Relaxed structures from a DFT study of interstitial H near the interface of amorphous Al2O3 on amorphous Si3N4

They can include metastable forms and reference structures, such as a clean host or a free molecule. Learned potentials proposed many of the starting structures, and made any amorphous part.

A periodic cell (Al52HN72O78Si54, charge -1), relaxed in r2SCAN:
257
Lattice="11 0 0 0 11 0 0 0 22.616" pbc="T T T"
Si 0.88 6.191 0.149
Si 5.84 1.127 0.223
N 6.627 2.661 0.225
O 0.105 4.736 0.232
N 4.523 4.807 0.299
N 10.736 1.915 0.417
N 0.131 10.225 0.448
O 0.019 7.515 0.527
Si 10.144 8.881 0.72
Al 2.011 9.883 0.745
N 2.273 3.21 0.791
Si 6.001 4.175 0.771
Al 8.793 2.354 0.947
O 8.612 0.548 1.103
Si 3.172 1.735 1.072
N 2.193 6.017 1.195
N 1.979 0.599 1.34
Si 3.141 4.598 1.29
Si 3.305 7.3 1.408
N 6.898 9.119 1.374
Si 0.311 0.647 1.515
N 8.774 6.022 1.67
N 6.077 0.567 1.808
N 2.486 8.67 2.022
Si 7.503 10.684 1.976
N 9.502 8.984 2.267
N 6.427 4.635 2.359
N 4.69 6.983 2.398
Si 5.856 8.331 2.519
N 4.045 1.872 2.551
Si 8.655 7.479 2.618
N 8.834 3.147 2.679
Si 8.143 4.727 2.666
Si 4.897 0.393 3.043
N 3.662 4.478 2.991
N 4.832 9.573 3.134
N 10.923 0.314 3.15
Si 5.09 5.44 3.172
N 7.093 7.471 3.351
Si 3.186 9.28 3.459
Si 9.698 10.124 3.588
N 8.089 10.772 3.633
Si 3.37 2.929 3.723
N 2.847 10.943 3.903
N 1.684 2.498 3.978
N 9.505 7.205 4.036
Si 1.332 0.83 4.059
N 0.373 4.924 4.129
Si 8.857 3.094 4.434
N 8.426 4.965 4.449
N 5.61 0.715 4.551
Si 10.155 5.812 4.688
Si 7.222 6.423 4.713
N 5.688 5.63 4.795
Si 7.215 0.428 4.968
Si 0.709 3.562 4.979
N 2.739 8.789 5.116
N 10.039 9.499 5.165
N 7.677 2.188 5.292
N 4.022 2.785 5.355
N 10.232 2.788 5.495
Si 9.34 7.963 5.573
Si 2.721 10.488 5.598
N 1.167 0.241 5.693
Si 4.894 1.386 5.904
N 7.638 7.465 5.994
N 10.254 6.675 6.214
N 7.203 10.304 6.34
Si 5.19 5.525 6.422
Si 10.877 10.416 6.362
N 1.491 3.718 6.52
Si 2.941 7.825 6.48
N 3.817 0.275 6.627
Si 3.163 3.436 6.698
N 4.624 7.24 6.711
Si 7.177 2.906 6.807
N 9.732 0.502 7.049
N 3.777 4.952 7.057
Si 7.183 8.659 7.083
N 6.047 1.643 7.193
Si 10.031 2.164 7.172
N 1.837 6.724 7.237
N 6.277 4.382 7.263
Si 8.355 10.69 7.549
Si 0.158 6.495 7.578
N 0.44 9.426 7.633
N 8.775 8.996 7.689
N 8.62 2.881 7.825
N 3.178 8.976 7.836
N 3.486 2.521 8.131
Si 0.866 3.917 8.144
Si 3.525 0.828 8.227
Si 4.549 7.996 8.238
Si 2.925 5.832 8.253
N 0.247 2.37 8.478
N 10.679 5.062 8.477
N 6.177 8.423 8.554
Si 10.153 8.856 8.628
Si 1.821 9.644 8.64
N 2.045 0.313 8.829
Si 6.26 1.118 8.836
Si 6.038 4.068 9.043
N 10.677 7.362 8.974
N 7.611 0.052 9.055
N 2.139 4.592 9.078
N 4.767 0.484 9.386
N 3.813 6.878 9.387
Si 8.292 3.249 9.487
N 6.702 2.554 9.586
Si 3.254 3.424 9.602
N 7.509 4.819 9.583
Si 1.178 1.528 9.687
N 4.662 4.303 10.008
Si 10.574 6.032 9.959
N 9.911 9.782 9.987
Si 6.184 8.439 10.292
N 1.601 9.137 10.275
Si 8.379 10.329 10.443
N 2.321 2.452 10.636
Al 3.068 8.11 10.71
N 9.348 3.078 10.831
O 6.286 6.744 10.823
N 4.692 9.104 10.831
Si 7.663 5.752 10.903
O 9.205 6.221 10.922
N 0.265 0.829 10.979
Si 0.298 10.038 10.968
Si 4.571 10.847 10.959
Al 4.571 5.792 11.064
O 0.711 5.907 11.071
N 7.466 9.051 11.201
Si 9.837 1.6 11.572
N 8.642 0.439 11.678
O 3.231 0.118 11.912
O 3.432 6.891 11.951
N 5.664 0.434 12.144
Al 2.638 1.761 12.317
Al 9.211 3.997 12.448
O 7.662 4.981 12.435
O 10.978 9.593 12.442
O 4.968 5.142 12.797
Al 0.932 5.798 12.773
Al 7.346 0.32 12.905
Al 7.293 8.471 12.981
O 3.97 2.768 13.085
O 9.819 2.325 13.192
O 1.974 4.433 13.347
O 10.55 4.717 13.269
Al 5.336 1.775 13.448
O 6.147 7.236 13.404
Al 4.756 10.251 13.44
Al 4.289 7.275 13.487
O 1.421 1.7 13.715
O 1.108 7.208 13.692
Al 9.924 9.74 13.734
Al 6.486 5.499 13.819
O 8.868 8.283 13.806
O 7.076 1.8 13.923
Al 0.615 3.359 13.917
Al 3.672 4.405 13.949
O 3.876 8.885 13.864
O 6.606 9.852 13.911
O 8.724 10.921 14.267
O 4.469 0.61 14.507
O 3.734 6.155 14.731
Al 8.789 1.72 14.867
O 0.267 9.873 14.902
Al 0.874 8.207 15.014
Al 0.992 0.542 15.069
O 7.876 5.973 15.058
O 5.943 4.311 15.151
Al 8.817 7.425 15.399
O 8.739 3.434 15.483
Al 7.458 10.271 15.593
O 10.491 1.255 15.721
O 0.551 3.558 15.687
O 3.399 3.693 15.682
H 5.64 7.724 15.771
O 10.523 7.41 15.954
O 2.332 0.142 16.129
Al 4.253 0.299 16.237
Al 7.453 4.594 16.211
Al 3.068 6.757 16.22
O 2.193 8.293 16.177
O 8.121 8.776 16.348
O 6.023 10.748 16.444
O 8.157 0.889 16.454
Al 4.973 3.507 16.565
Al 10.06 3.59 16.642
O 1.71 5.688 16.575
Al 1.97 3.94 16.694
O 4.853 1.798 16.95
Al 0.142 6.308 17.195
Al 6.609 1.369 17.335
O 9.758 5.201 17.32
Al 5.825 7.271 17.267
Al 2.341 9.711 17.266
Al 9.899 0.816 17.377
O 6.785 3.259 17.366
O 6.756 5.768 17.505
O 4.113 6.819 17.621
O 3.99 10.111 17.599
O 9.585 2.508 17.961
O 4.517 4.24 18.123
O 9.543 10.197 18.082
O 1.474 3.424 18.307
O 6.358 8.613 18.284
Al 8.184 8.946 18.261
O 0.467 0.811 18.376
O 1.345 9.27 18.601
Al 5.428 10.091 18.65
O 0.783 6.452 18.808
O 9.021 7.467 18.833
O 6.71 0.393 18.855
Al 6.216 4.624 18.873
Al 3.8 6.208 19.278
Al 10.978 10.28 19.289
Al 1.465 1.926 19.426
Al 9.174 5.798 19.4
Al 9.178 3.193 19.503
O 7.895 4.518 19.604
O 3.254 1.804 19.701
Al 4.017 3.387 19.671
O 10.335 4.491 19.762
Al 1.104 4.83 19.902
Al 1.308 7.811 19.86
O 2.926 4.814 19.964
O 5.374 5.961 20.006
O 3.124 7.699 19.972
O 7.988 9.437 20.113
O 5.706 3.383 20.18
O 4.526 10.171 20.172
Al 7.9 0.294 20.303
O 8.13 2.093 20.356
O 10.891 8.784 20.424
O 9.782 0.239 20.471
Al 9.235 8.188 20.614
O 1.403 0.526 20.71
O 1.026 3.144 20.914
Al 3.327 0.343 20.954
O 9.09 6.461 21.11
Al 7.202 3.391 21.209
O 1.138 6.324 21.163
Al 4.116 8.68 21.163
O 5.904 8.083 21.47
Al 10.934 0.507 21.705
O 6.753 0.061 21.796
Al 5.325 6.287 21.824
O 2.875 9.748 21.878
Al 7.061 9.223 22.153
O 8.797 3.722 22.271
O 6.848 5.243 22.253
O 8.88 8.78 22.292
N 4.19 1.198 22.406
Al 8.715 5.472 22.528
O 3.91 7.426 22.491
Si 0.781 3.249 22.568

A periodic cell (Al52HN72O78Si54, charge -1), relaxed in r2SCAN:
257
Lattice="11 0 0 0 11 0 0 0 22.616" pbc="T T T"
Si 0.884 6.192 0.121
Si 5.854 1.139 0.217
N 6.636 2.68 0.232
O 0.105 4.74 0.241
N 4.539 4.837 0.267
N 10.739 1.921 0.413
N 0.138 10.234 0.437
O 0.036 7.522 0.503
Si 10.161 8.886 0.725
Al 2.021 9.9 0.727
N 2.289 3.222 0.755
Si 6.009 4.195 0.766
Al 8.807 2.359 0.968
O 8.624 0.554 1.101
Si 3.183 1.741 1.051
N 2.208 6.032 1.156
N 1.985 0.613 1.324
Si 3.152 4.612 1.261
Si 3.307 7.32 1.399
N 6.901 9.134 1.354
Si 0.319 0.652 1.504
N 8.788 6.033 1.705
N 6.094 0.587 1.805
N 2.482 8.684 2.013
Si 7.51 10.693 1.97
N 9.525 8.979 2.275
N 6.429 4.654 2.354
N 4.691 6.998 2.387
N 4.047 1.885 2.537
Si 5.856 8.352 2.503
Si 8.656 7.495 2.638
N 8.837 3.154 2.69
Si 8.145 4.732 2.684
Si 4.906 0.411 3.028
N 3.667 4.491 2.964
N 10.927 0.323 3.141
N 4.828 9.594 3.111
Si 5.091 5.458 3.169
N 7.084 7.497 3.347
Si 3.183 9.299 3.45
Si 9.708 10.13 3.59
N 8.096 10.774 3.627
Si 3.369 2.944 3.708
N 2.84 10.959 3.894
N 1.681 2.52 3.968
Si 1.33 0.85 4.055
N 0.365 4.952 4.142
N 9.458 7.217 4.078
Si 8.86 3.1 4.443
N 5.612 0.728 4.54
N 8.42 4.966 4.463
Si 10.143 5.831 4.711
Si 7.228 6.445 4.709
N 5.688 5.647 4.79
Si 7.216 0.433 4.96
Si 0.709 3.583 4.979
N 2.75 8.804 5.113
N 10.048 9.509 5.165
N 7.682 2.189 5.294
N 4.021 2.8 5.342
N 10.238 2.798 5.496
Si 9.322 7.989 5.622
Si 2.72 10.505 5.588
N 1.168 0.261 5.689
Si 4.896 1.4 5.892
N 7.617 7.465 6.009
N 10.247 6.689 6.235
N 7.198 10.303 6.327
Si 5.199 5.539 6.422
Si 10.884 10.431 6.357
N 1.493 3.736 6.519
Si 2.951 7.84 6.481
N 3.819 0.287 6.614
Si 3.165 3.45 6.692
N 4.634 7.253 6.72
Si 7.179 2.914 6.808
N 9.732 0.512 7.043
N 3.783 4.964 7.054
Si 7.165 8.662 7.088
N 6.046 1.653 7.183
Si 10.033 2.175 7.172
N 1.845 6.736 7.236
N 6.28 4.391 7.266
Si 8.357 10.689 7.526
Si 0.168 6.505 7.588
N 8.791 8.989 7.646
N 0.445 9.437 7.628
N 8.623 2.898 7.823
N 3.187 8.985 7.841
N 3.489 2.532 8.124
Si 0.868 3.929 8.147
Si 3.527 0.837 8.214
Si 2.93 5.839 8.252
Si 4.553 8.001 8.253
N 0.251 2.379 8.47
N 10.685 5.075 8.491
N 6.186 8.42 8.57
Si 10.157 8.86 8.617
Si 1.825 9.651 8.64
N 2.049 0.32 8.816
Si 6.261 1.12 8.822
N 7.597 0.032 9.023
Si 6.035 4.072 9.047
N 10.695 7.376 8.98
N 2.143 4.601 9.081
N 4.765 0.486 9.368
N 3.816 6.877 9.392
Si 8.294 3.269 9.487
N 6.708 2.556 9.575
Si 3.255 3.427 9.602
N 7.494 4.832 9.6
Si 1.18 1.529 9.675
N 4.663 4.301 10.021
Si 10.574 6.051 9.973
N 9.895 9.78 9.974
Si 6.184 8.449 10.309
N 1.597 9.146 10.274
Si 8.368 10.344 10.425
N 2.322 2.448 10.628
Al 3.057 8.107 10.714
N 9.36 3.116 10.822
N 4.679 9.1 10.815
Si 7.663 5.764 10.922
O 9.194 6.26 10.913
O 6.286 6.761 10.87
Si 4.571 10.842 10.938
N 0.26 0.829 10.953
Si 0.282 10.042 10.958
Al 4.577 5.795 11.072
O 0.697 5.938 11.101
N 7.454 9.079 11.225
Si 9.84 1.619 11.539
N 8.614 0.5 11.603
O 3.236 0.106 11.911
O 3.43 6.883 11.957
N 5.663 0.429 12.106
Al 2.64 1.752 12.308
O 10.953 9.601 12.43
Al 9.198 3.987 12.466
O 7.668 5.004 12.459
O 4.986 5.166 12.835
Al 0.89 5.828 12.813
Al 7.351 0.321 12.862
O 3.969 2.799 13.04
Al 7.269 8.492 13.011
O 9.857 2.325 13.158
O 1.948 4.447 13.336
O 10.526 4.723 13.29
Al 5.35 1.799 13.381
Al 4.696 10.282 13.419
Al 4.279 7.27 13.495
O 6.142 7.26 13.519
O 1.419 1.679 13.687
Al 9.903 9.722 13.732
O 7.087 1.845 13.817
O 1.084 7.216 13.765
O 8.845 8.278 13.814
O 3.875 8.882 13.848
Al 0.595 3.328 13.868
Al 3.639 4.424 13.906
Al 6.52 5.52 13.877
O 6.558 9.877 13.921
O 8.708 10.927 14.16
O 4.481 0.669 14.447
Al 8.723 1.659 14.814
O 3.766 6.168 14.772
O 0.211 9.852 14.911
Al 0.989 0.487 15.034
O 7.917 6.005 15.094
Al 0.883 8.228 15.101
O 6.041 4.38 15.245
O 8.725 3.364 15.435
Al 8.813 7.474 15.429
O 0.577 3.474 15.647
O 3.395 3.689 15.647
Al 7.222 10.217 15.645
O 10.449 1.217 15.706
O 2.386 0.013 15.947
O 10.5 7.428 16.018
Al 4.218 0.474 16.194
O 2.216 8.287 16.236
O 7.979 0.795 16.341
Al 7.614 4.652 16.28
Al 3.05 6.75 16.253
O 8.053 8.794 16.359
Al 4.976 3.584 16.453
O 1.684 5.651 16.536
O 5.695 10.379 16.495
O 5.241 1.889 16.568
Al 10.071 3.453 16.561
Al 1.957 3.914 16.661
O 9.722 5.089 17.18
Al 0.1 6.23 17.166
Al 9.978 0.738 17.365
Al 6.751 1.527 17.417
Al 2.625 9.738 17.396
O 7.057 3.309 17.542
O 6.827 5.749 17.605
O 4.139 6.6 17.626
H 4.015 8.861 17.812
O 3.757 0.095 17.879
O 9.579 2.41 17.922
O 4.612 4.043 18.114
O 9.578 10.163 18.078
Al 5.804 7.022 18.202
O 0.52 0.799 18.329
O 1.488 3.412 18.291
Al 8.173 8.963 18.268
O 6.369 8.623 18.36
Al 5.218 10.117 18.404
O 1.426 9.287 18.621
O 6.727 0.393 18.781
Al 6.31 4.43 18.821
O 0.806 6.423 18.766
O 8.982 7.442 18.867
Al 3.662 6.185 19.304
Al 0.06 10.292 19.294
Al 1.492 1.9 19.408
Al 9.153 3.183 19.422
Al 9.145 5.814 19.523
Al 4.052 3.366 19.708
O 7.901 4.535 19.717
O 10.316 4.489 19.677
O 3.242 1.853 19.825
O 5.383 6.115 19.822
Al 1.298 7.827 19.798
Al 1.086 4.793 19.879
O 2.937 4.762 19.968
O 3.097 7.669 20.012
O 8.006 9.449 20.131
O 4.548 10.138 20.128
Al 7.878 0.302 20.258
O 8.118 2.11 20.331
O 5.72 3.452 20.254
O 9.781 0.262 20.435
O 10.902 8.781 20.401
Al 9.251 8.22 20.629
O 1.375 0.49 20.669
Al 3.37 0.327 20.919
O 0.983 3.147 20.897
O 1.118 6.283 21.126
Al 4.131 8.703 21.137
Al 7.256 3.416 21.241
O 9.127 6.489 21.176
O 5.944 8.068 21.453
Al 10.916 0.517 21.688
O 6.763 0.084 21.781
Al 5.353 6.342 21.86
O 2.893 9.761 21.867
Al 7.08 9.25 22.125
O 8.807 3.739 22.309
O 6.862 5.285 22.254
O 8.896 8.802 22.301
N 4.209 1.187 22.402
O 3.944 7.463 22.491
Si 0.779 3.255 22.557
Al 8.737 5.486 22.577

A periodic cell (Al52HN72O78Si54, charge +1), relaxed in r2SCAN:
257
Lattice="11 0 0 0 11 0 0 0 22.616" pbc="T T T"
Si 5.808 1.142 0.246
N 6.588 2.675 0.202
O 0.094 4.738 0.195
Si 0.85 6.207 0.158
N 4.493 4.83 0.264
N 10.711 1.933 0.377
N 0.052 10.241 0.43
O 10.967 7.539 0.474
Si 10.055 8.894 0.674
N 2.246 3.22 0.835
Si 5.97 4.192 0.751
Al 8.773 2.368 0.945
Al 1.876 9.815 0.876
O 8.57 0.564 1.085
Si 3.129 1.75 1.142
N 2.172 6.032 1.187
N 1.933 0.588 1.299
Si 3.124 4.613 1.297
Si 3.292 7.301 1.446
N 6.858 9.132 1.41
Si 0.258 0.67 1.499
N 8.761 6.031 1.639
N 6.041 0.571 1.818
Si 7.478 10.704 1.996
N 2.443 8.629 2.103
N 9.454 8.994 2.235
N 6.415 4.649 2.329
N 4.683 6.979 2.415
N 4.023 1.874 2.581
Si 8.134 4.735 2.649
Si 8.658 7.47 2.621
Si 5.845 8.324 2.562
N 8.827 3.157 2.662
N 3.659 4.484 2.982
N 10.91 0.318 3.136
Si 4.862 0.383 3.072
Si 5.088 5.438 3.181
N 4.816 9.562 3.162
N 7.098 7.453 3.354
Si 3.176 9.265 3.508
Si 9.683 10.126 3.58
N 8.082 10.788 3.632
Si 3.36 2.944 3.743
N 2.841 10.943 3.897
N 1.68 2.5 3.979
N 9.545 7.215 4.011
Si 1.321 0.836 4.062
N 0.383 4.92 4.105
Si 8.86 3.105 4.425
N 8.426 4.977 4.427
N 5.605 0.727 4.553
Si 10.178 5.819 4.673
Si 7.221 6.409 4.723
N 5.687 5.619 4.796
Si 7.211 0.444 4.974
Si 0.709 3.569 4.979
N 2.724 8.801 5.146
N 10.039 9.502 5.15
N 7.676 2.203 5.278
N 4.025 2.808 5.359
N 10.233 2.795 5.483
Si 9.354 7.959 5.559
Si 2.715 10.504 5.606
N 1.159 0.249 5.687
Si 4.897 1.405 5.906
N 7.654 7.464 5.986
N 10.268 6.671 6.203
N 7.206 10.308 6.332
Si 5.189 5.529 6.428
Si 10.875 10.415 6.356
N 1.492 3.731 6.519
Si 2.94 7.829 6.501
N 3.817 0.291 6.618
Si 3.164 3.451 6.704
N 4.63 7.244 6.706
Si 7.186 2.922 6.797
N 9.736 0.508 7.036
N 3.777 4.965 7.07
Si 7.197 8.663 7.073
N 6.059 1.657 7.183
Si 10.041 2.169 7.163
N 6.283 4.393 7.258
N 1.836 6.736 7.267
Si 8.36 10.698 7.537
Si 0.152 6.497 7.585
N 0.452 9.419 7.621
N 8.784 9.008 7.682
N 8.633 2.898 7.807
N 3.199 8.983 7.846
N 3.498 2.53 8.128
Si 0.878 3.919 8.149
Si 3.53 0.838 8.216
Si 4.567 7.997 8.233
Si 2.927 5.837 8.271
N 0.258 2.37 8.472
N 10.696 5.064 8.491
N 6.192 8.425 8.55
Si 10.162 8.864 8.621
Si 1.833 9.647 8.631
N 2.054 0.316 8.817
Si 6.277 1.137 8.824
N 7.623 0.065 9.043
Si 6.051 4.083 9.037
N 10.642 7.36 8.98
N 2.148 4.59 9.092
N 4.78 0.489 9.359
N 3.833 6.887 9.399
Si 8.313 3.268 9.468
N 6.721 2.572 9.578
Si 3.277 3.428 9.602
N 7.523 4.841 9.566
Si 1.196 1.532 9.677
N 4.679 4.316 10.009
Si 10.607 6.031 9.969
N 9.942 9.808 9.972
Si 6.216 8.453 10.282
N 1.622 9.146 10.266
Si 8.41 10.352 10.419
N 2.357 2.435 10.63
Al 3.087 8.129 10.702
N 9.382 3.098 10.804
Si 7.673 5.75 10.9
O 6.314 6.765 10.853
N 4.729 9.118 10.862
Si 4.611 10.863 10.922
N 0.299 0.842 10.984
Al 4.578 5.818 11.048
O 9.252 6.121 10.979
Si 0.325 10.054 10.955
O 0.759 5.959 11.076
N 7.51 9.056 11.175
N 8.678 0.465 11.649
Si 9.869 1.626 11.554
O 3.294 0.088 11.954
O 3.461 6.932 11.968
N 5.708 0.472 12.081
Al 2.667 1.754 12.306
Al 9.267 4.08 12.375
O 7.659 4.977 12.435
O 0.04 9.593 12.435
Al 7.374 0.316 12.85
O 4.976 5.166 12.79
Al 0.977 5.826 12.777
Al 7.32 8.457 12.941
O 4.006 2.778 13.047
O 9.864 2.364 13.175
O 1.999 4.447 13.35
O 10.581 4.758 13.272
Al 4.723 10.275 13.336
Al 5.388 1.793 13.381
Al 4.311 7.297 13.503
O 6.174 7.251 13.485
O 1.452 1.706 13.702
O 1.213 7.204 13.74
Al 9.96 9.701 13.703
Al 6.493 5.49 13.796
O 8.908 8.241 13.753
O 6.649 9.86 13.829
O 7.118 1.78 13.911
Al 0.621 3.366 13.895
Al 3.697 4.399 13.909
O 3.965 8.905 13.984
O 8.782 10.912 14.219
O 4.521 0.631 14.447
Al 8.835 1.713 14.801
O 3.845 6.167 14.786
O 0.276 9.844 14.908
Al 1.016 0.515 15.007
Al 0.92 8.202 15.048
O 5.971 4.246 15.119
O 7.88 5.948 15.067
Al 8.858 7.39 15.346
O 8.776 3.404 15.494
Al 7.505 10.251 15.471
O 3.416 3.638 15.622
O 10.532 1.255 15.689
O 0.565 3.573 15.681
O 2.367 0.075 16.039
O 10.559 7.359 15.951
Al 4.273 0.209 16.131
Al 7.479 4.536 16.139
Al 3.12 6.75 16.245
O 2.232 8.284 16.244
O 8.174 8.776 16.243
O 8.184 0.822 16.424
O 6.04 10.616 16.356
Al 4.971 3.406 16.462
O 1.79 5.654 16.616
Al 10.088 3.554 16.654
Al 2.011 3.895 16.656
O 4.859 1.691 16.925
Al 6.625 1.236 17.235
Al 0.199 6.262 17.183
Al 9.956 0.788 17.321
O 6.826 3.119 17.285
Al 2.331 9.746 17.298
O 9.814 5.16 17.374
O 6.821 5.601 17.549
H 5.953 9.167 17.468
O 4.165 6.815 17.655
O 3.94 10.309 17.72
O 9.638 2.451 17.976
O 4.593 4.128 18.043
O 9.608 10.158 17.97
O 6.413 8.524 18.056
Al 8.257 8.931 18.114
Al 5.862 6.889 18.214
O 0.541 0.744 18.349
O 1.613 3.323 18.276
O 1.341 9.25 18.626
Al 6.359 4.224 18.685
O 0.806 6.425 18.819
O 8.929 7.405 18.771
O 6.445 0.594 18.906
Al 4.668 0.291 19.003
Al 10.928 10.231 19.239
Al 9.203 5.724 19.328
Al 3.656 6.271 19.301
Al 1.545 1.86 19.365
O 3.451 1.686 19.499
Al 9.242 3.096 19.549
Al 4.021 3.404 19.586
O 7.938 4.407 19.571
O 10.371 4.429 19.786
O 5.363 6.183 19.842
O 2.953 4.809 19.934
Al 1.243 7.815 19.877
O 7.988 9.481 19.905
Al 1.107 4.829 19.972
O 3.064 7.747 20.011
O 5.696 3.409 20.163
Al 7.802 0.273 20.267
O 9.796 0.252 20.392
O 8.11 2.047 20.376
O 10.798 8.755 20.375
O 4.32 10.296 20.367
Al 9.128 8.175 20.539
O 1.441 0.603 20.758
O 1.142 3.151 20.912
O 9.059 6.437 21.04
Al 7.212 3.394 21.208
O 1.143 6.327 21.167
Al 4.052 8.701 21.209
Al 3.127 0.233 21.322
O 5.875 8.136 21.428
Al 10.896 0.519 21.68
O 6.695 0.046 21.782
Al 5.314 6.338 21.845
O 2.719 9.621 22.007
O 6.814 5.266 22.198
O 8.789 8.801 22.216
Al 6.978 9.243 22.234
O 8.769 3.733 22.252
N 4.145 1.231 22.464
Al 8.694 5.489 22.497
O 3.937 7.444 22.529
Si 0.79 3.255 22.564
